First-principles data

Formula	System	Theory	Work function [eV]
ordered HfS₀.₇₅TeSe₀.₂₅	2D form	GGA-PBE	4.88